DFT results

Na4BrCl3 [Pm-3m] | r²SCAN (remark: doubtful: the differences between the cells may be largely numerical noise or rounding) | excess enthalpy over a mechanical mixture of Fm-3m NaCl and Fm-3m NaBr: 8.317 meV per atom